{"formula": "EuGd2Te4", "sg": "P2/m", "xc": "r2SCAN meta-GGA", "volume [Å³/atom]": 36.6}
{"formula": "Mg5Te4S", "sg": "I-4m2", "xc": "Boltzmann equation in r²SCAN+rVV10", "Wigner coherence term as a fraction of the total lattice thermal conductivity at 300 K (r2SCAN, Boltzmann transport) [%]": 1.00, "lattice thermal conductivity anisotropy ratio κ_max/κ_min at 300 K (BTE, r2SCAN)": 1.54, "smallest eigenvalue of the κL tensor at 300 K (r2SCAN-BTE) [W/(m K)]": 5.59, "mean phonon Γ/ω at 300 K (r2SCAN BTE) [%]": 0.90, "average lattice thermal conductivity at 300 K from the Boltzmann transport equation with r2SCAN [W/(m K)]": 7.62}